DFT results

Crystal, Theory, Remark, Allen-Feldman thermal conductivity at 300 K [W/m·K], Thermal diffusivity D at T = 300 K [mm²/s]
amorphous Zn68In32 oxide, r²SCAN+rVV10, a learned potential made the glass; this method failed its lab check; its conductivities tend to be low, 0.791, 0.297
melt-quenched amorphous Ta22.6Al8.4O69, r²SCAN+rVV10, a learned potential made the glass; this method failed its lab check; its conductivities tend to be low, 0.675, 0.305
amorphous In14Te86, r²SCAN+rVV10, a learned potential made the glass; this method failed its lab check; its conductivities tend to be low, 0.140, 0.124
melt-quenched amorphous Zr27.1Al13.3O30.4N29.2, r²SCAN+rVV10, a learned potential made the glass; this method failed its lab check; its conductivities tend to be low, 0.983, 0.416
melt-quenched amorphous Sn24.7Hf8.7O66.7, r²SCAN+rVV10, a learned potential made the glass; this method failed its lab check; its conductivities tend to be low, 0.800, 0.323
"melt-quenched amorphous tin-germanium-tellurium-selenium (11 at.% Sn, 12 at.% Ge, 39 at.% Te and 38 at.% Se)", r²SCAN+rVV10, a learned potential made the glass; this method failed its lab check; its conductivities tend to be low, 0.135, 0.111
amorphous Sb19As9Te65Se7, r²SCAN+rVV10, a learned potential made the glass; this method failed its lab check; its conductivities tend to be low, 0.148, 0.127
melt-quenched amorphous Zr26.3Ti7O66.7, r²SCAN+rVV10, a learned potential made the glass; this method failed its lab check; its conductivities tend to be low, 1.09, 0.421